Computed values

Q: What does r²SCAN+rVV10 with HSE06 band edges give for t-ZrO2(001) with a hexagonal Co(10-10) overlayer, coincidence cell 2 (remark: this method failed a lab check: a barrier's change between two metals on one substrate)?
A: The Φ_Bn is 1.47 eV and the Φ_Bp is 4.22 eV.

Task: estimate the r²SCAN+rVV10 with HSE06 band edges result for Pnma YF3(010) on Fm-3m ZrO2(110).
Answer: hole barrier from YF3 into ZrO2 -3.44 eV and electron barrier from ZrO2 into YF3 1.88 eV

Task: estimate the r²SCAN with HSE06 band edges result for the Nb/Ge(111) contact.
Answer: Φ_Bn 0.599 eV and Φ_Bp 0.0538 eV

Task: estimate the HSE06 + SOC result for the InGaP (62.5% In)/InAlP (43.75% In) interface on a (001) GaAs0.75P0.25 substrate.
Answer: electron barrier from In0.625Ga0.375P into In0.4375Al0.5625P 0.0560 eV, hole barrier from In0.625Ga0.375P into In0.4375Al0.5625P 0.370 eV, calculated band gap E_g of In0.625Ga0.375P 1.77 eV and calculated band gap E_g of In0.4375Al0.5625P 2.20 eV

Task: estimate the r²SCAN+rVV10 result for R-3m Ba2NF(10-14) on I-42d CuInSe2(110).
Answer: work of separation 0.799 J m-2, minimum interfacial distance 2.12 Å and interface dipole Δ -2.60 eV

Q: What does HSE06 + SOC give for the ZnO/MgZnO (37.5% Mg) interface on a (10−10) Mg0.375Zn0.625O substrate (remark: this method failed a lab check: barrier for holes)?
A: The hole barrier from ZnO into Mg0.375Zn0.625O is 0.359 eV.

Task: estimate the r2SCAN result for Co3Fe3Si2 (R3m, No. 160).
Answer: ΔE_f -0.38 eV atom⁻¹

Task: estimate the r²SCAN+rVV10 result for MgPSe3/phosphorene bilayer.
Answer: E_bind 15.1 meV/Å², interface spacing 3.57 Å and interface dipole Δ -0.0697 eV

Task: estimate the r²SCAN+rVV10 result for the Ti2AlN(0001)/Ti6O(0001) interface.
Answer: work of separation 4.88 J m-2, minimum interfacial distance 2.93 Å and work function of Ti2AlN minus that of Ti6O 0.216 eV

Q: What does r²SCAN with HSE06 band edges give for the YSb/Si(111) contact (remark: this method failed a lab check: a barrier's change between two nitrides or other such compounds on Si or Ge)?
A: The Φ_Bn is 0.455 eV and the Φ_Bp is 0.664 eV.

Task: estimate the r²SCAN+rVV10 result for Fm-3m PtIn2(111) on P63/mmc Cd(0001).
Answer: work of separation 1.23 J m-2, minimum interfacial distance 2.88 Å and work function of PtIn2 minus that of Cd 0.407 eV

Q: What does r2SCAN give for Cu2Sc (I4/mmm, No. 139)?
A: The ΔE_f is -0.24 eV atom⁻¹.

Q: What does r²SCAN+rVV10 give for the Ag(111)/SrSiO3(10-1) interface (remark: this method failed a lab check: work of separation)?
A: The work of separation is 0.574 J m-2.

Task: estimate the HSE06 + SOC result for the InAlN (6.25% In)/AlGaN (6.25% Al) interface on a (0001) GaN substrate (remark: this method failed a lab check: barrier for holes).
Answer: hole barrier from In0.0625Al0.9375N into Al0.0625Ga0.9375N -0.472 eV

Q: What does HSE06 + SOC give for the GaP/Al0.1875Ga0.8125As0.875P0.125 interface on a (001) GaP substrate?
A: The electron barrier from GaP into Al0.1875Ga0.8125As0.875P0.125 is -0.0776 eV, the hole barrier from GaP into Al0.1875Ga0.8125As0.875P0.125 is -0.531 eV, the calculated band gap E_g of GaP is 2.22 eV and the calculated band gap E_g of Al0.1875Ga0.8125As0.875P0.125 is 1.61 eV.

Task: estimate the r²SCAN+rVV10 result for the TiAl(110)/cubic CdS(110) interface.
Answer: minimum interfacial distance 2.44 Å and interface dipole Δ -0.265 eV

Task: estimate the r²SCAN+rVV10 result for Pmmn Ag3Sn(001) on Fm-3m LiBr(100) (remark: this method failed a lab check: work of separation).
Answer: work of separation 0.313 J m-2

Q: What does r2SCAN give for the Zr5Si3/AlGaAs2(001) contact?
A: The interfacial energy per unit area (γ_int) is 0.316 J m-2.

Q: What does r²SCAN+rVV10 give for the CdCN2(01-12)/FeP2(010) interface?
A: The work of separation is 0.717 J m-2, the minimum interfacial distance is 1.71 Å and the interface dipole Δ is -1.92 eV.

Task: estimate the r²SCAN+rVV10 result for the Ti2GaN(0001)/CaPdF6(01-12) interface.
Answer: minimum interfacial distance 2.07 Å and interface dipole Δ -2.37 eV

Task: estimate the r²SCAN+rVV10 result for P63/mmc Mg(10-11) on I4/mmm ZrH2(101), fit 2.
Answer: work of separation 1.64 J m-2, minimum interfacial distance 2.02 Å and work function of Mg minus that of ZrH2 0.0831 eV

Q: What does r²SCAN+rVV10 with HSE06 band edges give for rhombohedral Ga2O3(01-12) with an Y2C(10-14) overlayer (remark: this method failed a lab check: a barrier's change between two metals on one substrate)?
A: The Φ_Bn is 0.409 eV and the Φ_Bp is 4.23 eV.

Task: estimate the r²SCAN+rVV10 with HSE06 band edges result for the SrTiN2(001)/cubic CdS(100) heterointerface.
Answer: hole barrier from SrTiN2 into CdS 1.35 eV and electron barrier from CdS into SrTiN2 1.16 eV

Task: estimate the r²SCAN+rVV10 result for the In(101)/TiAl(101) interface.
Answer: work of separation 2.09 J m-2, minimum interfacial distance 2.73 Å and work function of In minus that of TiAl -0.423 eV